First-principles data

Crystal  Case  Theory  Remark  Result
tetragonal (P42/nmc) ZrO2 with Mg on 9.38% of the cation sites and compensating vacancies on 4.69% of the O sites  stress-free, one quasi-random Zr29Mg3O61 cell  LDA  not checked against measurements  shortest lattice parameter of the pseudocubic cell 5.020 Å; intermediate edge length of the pseudocubic cell 5.022 Å; longest pseudocubic lattice constant 5.060 Å
clean Ru(0001) surface  O atom (bonded to 3 Ru of the surface) of reacted N2O (split into N2 (on Ru) and O (on Ru)), surface coverage 0.99 nm⁻²  r2SCAN ΔSCF on r2SCAN+rVV10 geometries  not checked against measurements; other products may be lower  O 1s XPS chemical shift referenced to O bonded to N in the free N2O molecule after addition of the adsorbate-free surface's work function -6.41 eV; initial-state term of ΔE_B(O 1s) relative to O attached to N in N2O gas, after adding the work function Φ of the adsorbate-free surface -0.83 eV; O 1s final-state shift (screening part only) vs. N-bonded O in N2O(g), after adding the adsorbate-free surface work function -5.58 eV